Simulation summary

HfRuGe2 (Pbam) by r2SCAN => D_calc 10.95 g/cm3, energy relative to competing phases 35 meV atom⁻¹, cohesive energy 5.68 eV per atom, Fermi-level density of states 0.36 per eV per atom
BaPd₃Au₂ (P6/mmm) by r2SCAN => D_calc 11.47 g/cm3, energy relative to competing phases -10 meV atom⁻¹, cohesive energy 4.06 eV per atom, Fermi-level density of states 0.51 per eV per atom
RbCuMnSe₂ (I4̄m2) by r2SCAN+rVV10 => D_calc 5.15 g/cm3, energy relative to competing phases -20 meV atom⁻¹, cohesive energy 3.72 eV per atom
Y₅V₂O₁₂ (P1̄) by r2SCAN+U => D_calc 5.07 g/cm3, energy relative to competing phases 10 meV atom⁻¹
Pb₇Zr₈GeO₂₄ (P1) by PBEsol => D_calc 7.69 g/cm3, energy relative to competing phases 63 meV atom⁻¹
Fe₃B₄ (Immm) by r2SCAN => D_calc 6.46 g/cm3, energy relative to competing phases 72 meV atom⁻¹, cohesive energy 5.69 eV per atom, Fermi-level density of states 0.26 per eV per atom
Zr₄PTe₅ (C2/m) by r2SCAN => D_calc 6.34 g/cm3, energy relative to competing phases 19 meV atom⁻¹, cohesive energy 4.92 eV per atom, Fermi-level density of states 0.32 per eV per atom
CsCuO (I4/mmm) by r2SCAN+rVV10 => D_calc 4.95 g/cm3, energy relative to competing phases -52 meV atom⁻¹, cohesive energy 3.68 eV per atom